DFT results

At the DFT (PBEsol) level, ordered InP0.6Sb0.4 (Imm2) shows a ΔE_f of -0.1 eV/atom.
At the DFT (PBEsol) level, Cs2V5O13 (I4mm) (remark: doubtful: the moment doesn't fit the electron count, so bands are partly filled on this k-mesh) shows a theoretical largest gap near E_F of 1.987 eV and a theoretical HOMO-LUMO energy gap ΔE_HL of 0.000 eV.
According to DFT (PBEsol), the (11-20) surface of MgCN2 (P63/mmc) (4.9 Å film) has an E_vac − E_CBM of 2.2 eV.
At the DFT (r2SCAN) level, YScSe2 (P-3m1) shows a mean atomic volume of 22 Å³/atom.
According to PET-OMat-S (machine-learned potential), the (100) facet of Fe3Ir8 (C2/m) (4.1 Å film) has a surface energy per unit area of 2.9 J/m^2.
According to r2SCAN+D3(BJ)-ATM+SOC, L12-ordered Au3Cu has a DOS near E_F (about ±0.4 eV) of 0.295 states/eV per atom.
At the r2SCAN+D3(BJ) level, SrCaSCl2 (P2/m) shows a hole effective mass (harmonic mean over directions) of 1.159 m₀, an isotropic shear modulus μ (Hill approximation) of 12.81 GPa, a polycrystalline Young's modulus (Hill) of 32.46 GPa, an alloy formation enthalpy from the R-3m parent compounds Ca2SCl2 and Sr2SCl2 of 8.615 meV per atom and a Poisson's ratio (Voigt–Reuss–Hill average) of 0.267.
At the hybrid DFT (HSE06) level, a neutral Si_Cu center in ordered Ba0.5Ca0.5CuSi (P-3m1) (24-atom cell) shows a DOS near E_F (about ±0.4 eV) of 0.313 states/eV per atom.
According to DFT (r2SCAN), Zn substituting for Cu (next to 2 Ag and 10 Cu) in NiAg2Cu5 (Pmmm) (1 in 20) has a DOS near E_F (about ±0.4 eV) of 0.406 states/eV per atom.
At the vdW-DF-C09 level, Y3IrAg2 (P-3m1) shows a DOS near E_F (about ±0.2 eV) of 0.683 states/eV per atom.
At the r2SCAN+D3(BJ)-ATM level, Ca6AuAg (I4/mmm) shows a ΔE_f of -0.3 eV/atom.
According to DFT (r2SCAN), a neutral Vac_Ru center in WRu3Ge4 (R3) (32-atom cell) has an average outward breathing displacement of the defect's nearest neighbours of -0.053 Å and a maximum change in position of a host atom of 0.218 Å.